DFT results

Within r2SCAN+rVV10, Tl2MgNpSe4 in P2/m is found to have an energy above hull of 19 meV/atom, a cohesive energy of 3.93 eV/atom, a density of 7.46 g/cm³ and a formation energy with spin-orbit coupling of -1.112 eV/atom.

ZrIr4Ga3 in P4/mmm was studied in DFT-r2SCAN, where its states at the Fermi level equals 0.29 per eV per atom.

BaY2Ag3 in P4/mmm was studied in DFT-r2SCAN, where its shear modulus equals 19.9 GPa, its Young's modulus equals 52.9 GPa, its Poisson ratio equals 0.33, its density equals 6.64 g/cm³, its hydrostatic bulk modulus equals 51.1 GPa and its universal anisotropy index equals 0.44.

Ti3PdO in I4/mcm was studied in DFT-r2SCAN, where its absorption of a small sphere in water (400 to 700 nm) equals 15 μm²/μm³ and its absorption of a small sphere in water (700 to 1350 nm) equals 5.0 μm²/μm³.

Hf4TaN4 in I4/m was studied in DFT-r2SCAN, where its quadrupole coupling size (Ta) equals 522 MHz, its highest NQR line (Ta) equals 112 MHz, its field gradient Vzz (N) equals -0.43 ×10²¹ V/m², its field gradient's asymmetry (N) equals 0.55, its quadrupole coupling size (N) equals 0.213 MHz and its highest NQR line (N) equals 0.188 MHz.

Within DFT-r2SCAN, NbNi9In2 in P4/mmm is found to have a formation energy of -0.15 eV/atom.

Within DFT-r2SCAN, Mn3Ni9Ga3Al in Pm-3m is found to have a mean Bader charge (Mn) of 0.64 e, a mean Bader charge (Ni) of -0.49 e, a mean Bader charge (Ga) of 0.27 e and a mean Bader charge (Al) of 1.72 e.

Sr8AgBi5 in I-4 was studied in DFT-HSE06, where its computed least direct gap equals 1.30 eV, its computed band gap with spin-orbit coupling equals 0.78 eV and its computed least direct gap with spin-orbit coupling equals 0.92 eV.

Within r2SCAN+rVV10, RbNa2PmI6 in R3 is found to have an electron density of states mass of 14 m_e, an effective density of conduction states at 300 K of 1.3e+21 per cm³, a distance to the next conduction band of 0.01 eV, a hole mass of 6.1 m_e, a hole density of states mass of 11 m_e and an effective density of valence states at 300 K of 8.9e+20 per cm³.

Within r2SCAN+rVV10, WOCl4 (tungsten oxytetrachloride) in I4 is found to have a field gradient Vzz (Cl) of 11.9 ×10²¹ V/m², a field gradient's asymmetry (Cl) of 0.11, a quadrupole coupling size (Cl) of 23.5 MHz and a highest NQR line (Cl) of 11.8 MHz.

TlBH4 in Imm2 was studied in DFT-r2SCAN, where its hole mass (along c) equals 0.56 m_e, its hole mass (along a) equals 0.74 m_e and its hole mass (along b) equals 0.94 m_e.

GaTi4Te8 in F-43m was studied in DFT-HSE06, where its computed band gap equals 0.46 eV.

FeNi3 in Imm2 was studied in DFT-r2SCAN, where its colour CIELAB (L*) equals 84, its colour CIELAB (a*) equals 0.00, its colour CIELAB (b*) equals 3 and its colour CIELAB (C*) equals 3.

Within DFT-HSE06, C16H22CuN4O10 in P-1 is found to have a sizes of the largest moments within atomic spheres (Cu) of 0.77 μB.

K2Ca6Si4O15 in P2/c was studied in DFT-r2SCAN, where its mean electron effective mass equals 0.49 m_e.

Within r2SCAN+rVV10, Tl3HoSc2Se6 in C2/m (remark: 4f levels left out) is found to have an energy above hull of 4 meV/atom, a density of 7.01 g/cm³ and a formation energy with spin-orbit coupling of -1.471 eV/atom.

Within r2SCAN+rVV10, C11H14BCoF4 in Cc is found to have an electron density of states mass of 2.2 m_e, an effective density of conduction states at 300 K of 8.4e+19 per cm³, a distance to the next conduction band of 0.18 eV, a hole mass of 16 m_e, a hole density of states mass of 10 m_e and an effective density of valence states at 300 K of 8.4e+20 per cm³.

C7H7NO3 in P-1 was studied in r2SCAN+rVV10 shifted to the HSE06 gap, where its refractive index at 589 nm (at 44° from c) equals 1.48, its refractive index at 589 nm (at 22° from b) equals 1.87 and its refractive index at 589 nm (at 38° from a) equals 2.12.

Within r2SCAN+U, Na2Mn(SO4)2 in C2/c is found to have a computed band gap of 5.00 eV.

Sr2NiPtZn6 in Fm-3m was studied in DFT-r2SCAN, where its formation energy equals -0.34 eV/atom.

Within r2SCAN+rVV10, C7H9N3O in P2_1/c is found to have an electrons per atom (filled shells, C 2p) of 2.7, a band centre from the valence band top (filled shells, C 2p) of -4.84 eV, an electrons per atom (filled shells, H 1s) of 0.6, a band centre from the valence band top (filled shells, H 1s) of -6.64 eV, an electrons per atom (filled shells, O 2p) of 4.7 and a band centre from the valence band top (filled shells, O 2p) of -3.60 eV.

RbY(SeO4)2 in P-3 was studied in DFT-r2SCAN, where its electrons per atom (filled shells, O 2p) equals 4.9 and its band centre from the valence band top (filled shells, O 2p) equals -1.85 eV.

Within DFT-r2SCAN, HoCu4In in F-43m is found to have a states at the Fermi level of 0.052 per eV per atom.

SrPt2Al in R-3m was studied in DFT-r2SCAN, where its absorption of a small sphere in water (400 to 700 nm) equals 26 μm²/μm³ and its absorption of a small sphere in water (700 to 1350 nm) equals 4.4 μm²/μm³.